Computed values

Task: estimate the r²SCAN and HSE06 result for ScTaNbO₆ [P4₂nm].
Answer: frequency of the strongest IR mode 176 cm^-1, intensity of the strongest IR band 3682 km/mol, sum of IR intensities 15078 km/mol and max. polar LO freq. 825 cm^-1